Simulation summary

a (111)-oriented vacancy-ordered double perovskite Cs2HfCl6 surface (t_film = 17.9 Å) was studied in DFT (LDA), where its ionization energy equals 6.99 eV.